Formula, Space group, Functional, Remark, Computed E_g [eV]
SrMnSn, P4/nmm, HSE06, not the ground state, 0.00